compound & symmetry & method & result \\
\hline
WHgCl$_{4}$ & P-1 & r2SCAN+U+rVV10 shifted to the HSE06 gap & n at 589 nm along the indicatrix axis 42° from the crystallographic c axis 2.21; real part of the refractive index at 589 nm with the electric field 43° off the b axis 2.25; refractive index at 589 nm for light polarized at 41° to a 2.88 \\
Mg30CoFeO32 & P4/mmm & r2SCAN+U shifted to the HSE06 gap & n(E ⊥ c) at 589 nm 1.74; refractive index for 589 nm light polarised parallel to the c-axis 1.75 \\
CsKTe5 & Cm & r2SCAN+rVV10 shifted to the HSE06 gap & refractive index n for 589 nm light polarised nearly normal to the b–c plane 2.12; refractive index along the b axis at 589 nm 4.73; n at 589 nm along the indicatrix axis 9° from the crystallographic c axis 4.98 \\
Tl$_{2}$Rb$_{3}$Cl$_{3}$F$_{2}$ & I4/mmm & r2SCAN+rVV10 shifted to the HSE06 gap & n(E ⊥ c) at 589 nm 1.66; refractive index for 589 nm light polarised parallel to the c-axis 1.65 \\
BiBaS$_{3}$ & P2$_{1}$2$_{1}$2$_{1}$ & r2SCAN shifted to the HSE06 gap + spin-orbit coupling & real part of the refractive index for E ∥ a at 589 nm 3.62; refractive index along the b axis at 589 nm 3.01; refractive index for 589 nm light polarised parallel to the c-axis 3.67 \\
LaP$_{6}$N$_{12}$H$_{4}$ & Aem2 & r2SCAN shifted to the HSE06 gap & real part of the refractive index for E ∥ a at 589 nm 2.15; refractive index along the b axis at 589 nm 1.90; refractive index for 589 nm light polarised parallel to the c-axis 2.14 \\
V$_{2}$TiCeO$_{6}$ & P1 & r2SCAN+U shifted to the HSE06 gap & n at 589 nm along the indicatrix axis 58° from the crystallographic c axis 2.41; refractive index at 589 nm for light polarized at 57° to a 2.63; refractive index at 589 nm for light polarized at 43° to a 2.82 \\
C14H12N2O4S & P21 & r2SCAN+rVV10 shifted to the HSE06 gap & refractive index at 589 nm for light polarized at 6° to a 1.58; refractive index along the b axis at 589 nm 1.93; principal refractive index at 589 nm (axis nearly normal to the ab plane) 1.99 \\
SrTl$_{3}$Cs$_{3}$Br$_{8}$ & R-3m & r2SCAN+rVV10 shifted to the HSE06 gap & n(E ⊥ c) at 589 nm 1.84; refractive index for 589 nm light polarised parallel to the c-axis 1.83 \\
SrTlAsS$_{4}$ & P2$_{1}$/m & r2SCAN+rVV10 shifted to the HSE06 gap & refractive index at 589 nm for light polarized at 30° to a 2.45; refractive index along the b axis at 589 nm 2.46; n at 589 nm along the indicatrix axis 13° from the crystallographic c axis 2.56 \\
BaMn6O12 & C2/m & r2SCAN+U shifted to the HSE06 gap & refractive index at 589 nm for light polarized at 56° to a 2.81; n at 589 nm along the indicatrix axis 13° from the crystallographic c axis 3.01; refractive index along the b axis at 589 nm 3.20 \\
NbNaO$_{3}$ & Pnma & r2SCAN shifted to the HSE06 gap & real part of the refractive index for E ∥ a at 589 nm 2.34; refractive index along the b axis at 589 nm 2.34; refractive index for 589 nm light polarised parallel to the c-axis 2.33 \\